DFT results

With r²SCAN, we obtain for GeO2 [Ima2] a mean electron mass of 0.52 m_e.
With r2SCAN+rVV10, we obtain for TlInBrCl [R3m] a mean electron mass of 0.56 m_e.
With r2SCAN+U, we obtain for Na3ScMo2O6 [C2/m] a mean electron mass of 7.60 m_e.
Calculations on LiVP2O7 [P21] with r2SCAN+U yield a mean electron mass of 22.00 m_e.
With r2SCAN+rVV10, we obtain for TcI3Br [P21/m] a mean electron mass of 6.10 m_e.
With r²SCAN, we obtain for KLiTlF5 [C2/c] a mean electron mass of 0.94 m_e.
Calculations on MnSn5Br12 [C2/m] with r2SCAN+U+rVV10 yield a mean electron mass of 0.52 m_e.
With r²SCAN, we obtain for Cs2AgCdF6 [I4/mmm] a mean electron mass of 3.40 m_e.
Calculations on CoSn2O5 [Cmcm] with r2SCAN+U yield a mean electron mass of 0.29 m_e.
With r²SCAN, we obtain for Mg2TiO4 [C2] a mean electron mass of 8.70 m_e.
Calculations on double perovskite La2MgIrO6 with r²SCAN yield a mean electron mass of 3.80 m_e.
Calculations on C14H18Cl2N2O2Ti [Cc] with r2SCAN+rVV10 yield a mean electron mass of 20.00 m_e.